{"formula": "F4 N2 V1", "sg": "P-1, no. 2", "xc": "vdW-DF2", "remark": "without LO-TO splitting", "highest Γ-point phonon frequency [cm⁻¹]": 2415}
{"formula": "Li2Ta2SeS3", "sg": "P3m1", "case": "+1.5% uniaxial strain along [1-100]", "xc": "r2SCAN", "remark": "without LO-TO splitting", "highest Γ-point phonon frequency [cm⁻¹]": 449}
{"formula": "Al5 Ga1 Sb6", "sg": "C222, no. 21", "xc": "PBEsol", "remark": "without LO-TO splitting", "highest Γ-point phonon frequency [cm⁻¹]": 333}
{"formula": "B1 Pd2", "sg": "P6_3/mmc, no. 194", "xc": "r2SCAN", "remark": "doubtful; without LO-TO splitting", "highest Γ-point phonon frequency [cm⁻¹]": 536}
{"formula": "S2 Se1 Te1 Zn4", "sg": "Pm, no. 6", "case": "+1.6% uniaxial strain along [100], other dimensions held", "xc": "PBEsol", "remark": "without LO-TO splitting", "highest Γ-point phonon frequency [cm⁻¹]": 304}
{"formula": "Ir1 Ni1 Zn1 Zr1", "sg": "F-43m, no. 216", "case": "on the lattice of MgZrIrNi", "xc": "HSE06", "remark": "without LO-TO splitting", "highest Γ-point phonon frequency [cm⁻¹]": 217}
{"formula": "Cu3 In1", "sg": "I4/mmm, no. 139", "xc": "HSE12", "remark": "without LO-TO splitting", "highest Γ-point phonon frequency [cm⁻¹]": 200}
{"formula": "Fe2CuAl3", "sg": "P4/mmm", "case": "+1.5% uniaxial strain along [110]", "xc": "PBEsol", "remark": "without LO-TO splitting", "highest Γ-point phonon frequency [cm⁻¹]": 383}
{"formula": "Ta3 V2", "sg": "I4/mmm, no. 139", "xc": "HSE06", "remark": "without LO-TO splitting", "highest Γ-point phonon frequency [cm⁻¹]": 229}
{"formula": "Cu2 Ga3 La1", "sg": "P6/mmm, no. 191", "case": "-1.6% biaxial strain in the (10-10) plane", "xc": "PBEsol", "remark": "without LO-TO splitting", "highest Γ-point phonon frequency [cm⁻¹]": 255}
{"formula": "Zn2Y2Cu2As3P", "sg": "Cm", "case": "-1% biaxial strain in the (001) plane", "xc": "r2SCAN", "remark": "without LO-TO splitting", "highest Γ-point phonon frequency [cm⁻¹]": 289}
{"formula": "Cd2 Mg1 S1 Se1 Te1", "sg": "Cm, no. 8", "xc": "PBEsol", "remark": "without LO-TO splitting", "highest Γ-point phonon frequency [cm⁻¹]": 330}
{"formula": "Ba1 Ca1 La2 Rh1", "sg": "P4/mmm, no. 123", "xc": "PET-OMAD-S (machine-learned potential)", "remark": "without LO-TO splitting", "highest Γ-point phonon frequency [cm⁻¹]": 169}
{"formula": "Au5Ag", "sg": "Cmmm", "xc": "PET-OMAD-S (machine-learned potential)", "remark": "without LO-TO splitting", "highest Γ-point phonon frequency [cm⁻¹]": 150}
{"formula": "Ga7 In1 S2 Se6", "sg": "P3m1, no. 156", "xc": "MACE-MPA-0+D3(BJ) (machine-learned potential)", "remark": "without LO-TO splitting", "highest Γ-point phonon frequency [cm⁻¹]": 308}
{"formula": "Co1 Ni1 Pt2 Si2", "sg": "R3m, no. 160", "case": "+0.75% biaxial strain in the (0001) plane", "xc": "PBEsol", "remark": "without LO-TO splitting", "highest Γ-point phonon frequency [cm⁻¹]": 384}
{"formula": "Ba1 Cu1 Ga1 Pd1", "sg": "R3m, no. 160", "case": "+1.5% biaxial strain in the (0001) plane", "xc": "PBEsol", "remark": "without LO-TO splitting", "highest Γ-point phonon frequency [cm⁻¹]": 192}
{"formula": "Al1 As3 Ga7 N5", "sg": "P3m1, no. 156", "case": "-4.5% biaxial strain in the (0001) plane", "xc": "SevenNet-0 (machine-learned potential)", "remark": "without LO-TO splitting", "highest Γ-point phonon frequency [cm⁻¹]": 466}
{"formula": "InAl5As3Bi3", "sg": "P3m1", "xc": "r2SCAN", "remark": "without LO-TO splitting", "highest Γ-point phonon frequency [cm⁻¹]": 357}
{"formula": "As2 Ba1 O11 Ta2", "sg": "R-3m, no. 166", "case": "-2.4% biaxial strain in the (11-20) plane", "xc": "r2SCAN", "remark": "without LO-TO splitting", "highest Γ-point phonon frequency [cm⁻¹]": 1088}
{"formula": "O6 Pt1 Sr2 Te1", "sg": "C2/m, no. 12", "xc": "r2SCAN", "remark": "without LO-TO splitting", "highest Γ-point phonon frequency [cm⁻¹]": 729}
{"formula": "Ag1 Ir7", "sg": "P4/mmm, no. 123", "case": "-0.5% biaxial strain in the (110) plane", "xc": "PBEsol", "remark": "without LO-TO splitting", "highest Γ-point phonon frequency [cm⁻¹]": 211}
{"formula": "Al4 As2 Bi3 Ga1", "sg": "I-4m2, no. 119", "xc": "PBEsol", "remark": "without LO-TO splitting", "highest Γ-point phonon frequency [cm⁻¹]": 331}
{"formula": "Ba1 Cu2 O2", "sg": "I4_1/amd, no. 141", "xc": "PBEsol", "remark": "without LO-TO splitting", "highest Γ-point phonon frequency [cm⁻¹]": 610}